Simulation summary

## indium(III) hydroxide (Cc)
r2SCAN meta-GGA results
magnetic moment: 0.00 μB/atom

## ordered Ba0.5Sr0.5O (R-3m)
HSEsol results
magnetic moment: 0.00 μB/atom